RPBE//rev-vdW-DF2 predicts that the ligand-dissociation step Cu(CH₃NC(CH₃)NCH₂)* ⟶ Cu* + CH₃NC(CH₃)NCH₂* at the Cu(111) surface (remark: this method puts whole depositions too far uphill) has an energy of reaction with all species adsorbed separately of 0.32 eV. one-shot HSE06 on r²SCAN+rVV10 orbitals and geometries gives a (101̄0) slab in vacuum with 6 cation layers cleaved from bulk wurtzite GaN (space group P6_3mc) (2×1 cell, bare, doped with 1 In for Ga per 33 Å² cell, dopants in the second cation layer) (remark: not checked against measurements) a solution energy (taking up wurtzite InN and giving off wurtzite GaN) of 0.281 eV per In. TASK on r²SCAN geometries gives wurtzite CdSe (P63mc) with an I-for-Se substitution level of 1.39%, 2.4×10²⁰ per cm³ (periodic array of neutral dopants, at the undoped r2SCAN+rVV10 lattice, no spin-orbit coupling) (remark: not checked against measurements) a calculated band gap of the pristine host of 2.083 eV. rev-vdW-DF2 predicts that an ordered monolayer of the phosphonic acid C4H11O3P (R-PO(OH)2 → RPO3H* + H*, R = butyl, H* on a surface anion) on bare rutile TiO2(110) (3.49 molecules per nm², 2 per cell) (remark: sensitive to the slab's thickness; protons moved, so the layer isn't quite the equation's product) has a total number of gauche linkages in the tails of 0 per cell, an average number of bonds to the surface of 1.5 per molecule and a mean bonding distance between oxygen in the molecule and titanium in the surface of 2.08 Å.